Calculations on N_i^{×} in MgHf3Pd4 [P4/mmm] (32 atoms per supercell, pure elements as reference) with AM05 (remark: doubtful: it includes the strain energy of another functional's geometry) yield an E_form of -2.24 eV.

With HSE06 hybrid DFT, we obtain for Zn substituting for Mg in MgAl2O4 [Cmcm] (1 in 6) an a of 2.773 Å, a unit-cell edge length b of 9.163 Å, a unit-cell edge length c of 9.378 Å, a mean dopant–neighbour distance over the 6 closest atoms of 2.153 Å and a change in cell volume per atom of 0.279 %.

With HSE06 hybrid DFT, we obtain for Zn_Cd (site 3 of 3) in CuCd6InO8 [P-42m] (1 of 12 replaced) a near-Fermi-level density of states (DOS, window half-width ≈ 0.4 eV) of 0.103 states/eV per atom, a spin polarization near EF of -38.88 %, a cell spin magnetic moment of 1.582 μ_B and a maximum site-projected spin moment of 0.711 μ_B.

Calculations on the (100) surface of V5Pd [C2/m] (17.7 Å film) with r2SCAN meta-GGA yield an E_vac − EF of 3.98 eV.

With optB88-vdW, we obtain for Cr_Zn in wurtzite ZnS [P63mc] (x_Cr = 12.5%) a cell spin magnetic moment of 4 μ_B and a maximum site-projected spin moment of 3.752 μ_B.

With GGA-PBEsol, we obtain for the (010) surface plane of Ti3VC2N2 [Cm] (7.4 Å thick layer) a near-Fermi-level density of states (DOS, window half-width ≈ 0.2 eV) of 0.455 states/eV per atom.

Calculations on Sr substituting for Ti in tetragonal PbTiO3 [P4mm] (1 in 8) with GGA-PBEsol yield a substitutional energy of 5.40 eV.

With r2SCAN meta-GGA, we obtain for the (010) surface of lithium azide (LiN3) [C2/m] (9.9 Å film) a surface energy of 0.25 J/m^2.

With LDA (VWN), we obtain for TiMnCo2 [P4/mmm] a magnetic moment per atom of 1.21 Bohr magnetons per atom.

Calculations on Zr_Sc in La3ScZn4 [P4/mmm] (1 of 4 replaced) with r2SCAN meta-GGA yield a near-Fermi-level density of states (DOS, window half-width ≈ 0.4 eV) of 0.921 states/eV per atom.

Calculations on V_Ru^{×} in LaBiRu2O6 [Imm2] (30-atom supercell) with HISS yield a cell spin magnetic moment of 8 μ_B and a maximum site-projected spin moment of 1.378 μ_B.

Calculations on V_Ta^{×} in TiTaCu2Ge4 [P4mm] (32 atoms per supercell, pure elements as reference) with HSE06 hybrid DFT (remark: doubtful: it includes the strain energy of another functional's geometry) yield an E_form of 2.66 eV.

Calculations on the (100) surface plane of NaBaAgSnSe4 [I-4] (3.7 Å thick layer) with N12-SX yield an electron affinity χ of 3.41 eV.

Calculations on the (001) surface plane of PdAg2 [I4/mmm] (11.8 Å thick layer) with WC yield a calculated energy gap of 0.00 eV.

With vdW-DF2, we obtain for the (010) surface plane of CuGe2As3 [Cc] (5.9 Å thick layer) an E_vac − EF of 5.13 eV.

With r²SCAN+rVV10, we obtain for ZrTi3Co2Ni2Ge4 [Pm] a formation energy of -0.66 eV/atom.